Calculated properties

HSE06 hybrid DFT gives the O-site F dopant in a-InGaZnO4 (270 K/ps quench) (at an O site originally bonded to Ga at 1.82 Å, In at 2.13 Å, In at 2.18 Å) (remark: a learned potential made the glass; not checked against measurements; one site in one model) an energy of the oxygen vacancy filling reaction with half a molecule of F2 (defect charge 0 unfilled and +1 filled, Fermi level at the conduction band minimum, negative if favoured) of -4.36 eV and an energy of the oxygen vacancy filling reaction with half a molecule of F2 (defect charge +2 unfilled and +1 filled, Fermi level at the conduction band minimum, negative if favoured) of -4.67 eV.